Calculated properties

r2SCAN+rVV10 run on LaYSbTe (space group R3m) finished: shear modulus = 34.5 GPa, Young's modulus = 87.2 GPa, Poisson ratio = 0.27, density = 6.25 g/cm³, hydrostatic bulk modulus = 62.2 GPa, universal anisotropy index = 2.0